| Compound | Case | Method | Remark | Stable charge state at the VBM of amorphous Al2O3 [e] | Equilibrium charge state at EF = EC in a-Al2O3 [e] |
|---|---|---|---|---|---|
| extra H atom at an interstitial site near the amorphous Al2O3/amorphous SiO2 interface | 1.5 Å into the amorphous SiO2 from interface 2, bonded to 1 O at charge +1, bonded to 1 Al at charge -1 | HISS | one site in one model; shallow levels aren't counted | 1 | -1 |